r2SCAN run on orthorhombic Ca3MnS4 in Cmmm, #65 finished: crystal density = 2.91 g/cm^3, energy relative to competing phases = 54 meV/atom, cohesive energy (E_coh) = 4.73 eV per atom
r²SCAN+U run on monoclinic Ba12Cr10B2O31 in C2, #5 finished: crystal density = 5.67 g/cm^3
r²SCAN+rVV10 run on orthorhombic Cs2Rb2BiH in Cmc21, #36 finished: crystal density = 4.19 g/cm^3, energy relative to competing phases = 22 meV/atom, cohesive energy (E_coh) = 1.78 eV per atom
r2SCAN run on NbFeCoZn in F-43m finished: crystal density = 8.57 g/cm^3, cohesive energy (E_coh) = 4.38 eV per atom, N(E_F) = 0.45 per eV per atom
r²SCAN+D4 run on monoclinic molybdenum(II) chloride (MoCl2) in C2/m, #12 finished: crystal density = 4.06 g/cm^3 [expt.: MoCl2 (Cmce): density = 3.718 g/cm³]
r²SCAN+U run on triclinic Sr2TiTaO6 in P-1, #2 finished: crystal density = 6.52 g/cm^3, energy relative to competing phases = -19 meV/atom
r2SCAN run on triclinic Hf2GeO6 in P-1, #2 finished: crystal density = 8.85 g/cm^3, cohesive energy (E_coh) = 6.85 eV per atom
r²SCAN+U run on orthorhombic Li2FeBO4 in I212121, #24 finished: crystal density = 3.25 g/cm^3, energy relative to competing phases = 115 meV/atom